Calculations on InCl2Br (space group C2/m) with HSE06+D3 (remark: without LO-TO splitting) yield a highest optical phonon frequency at Γ of 280 1/cm.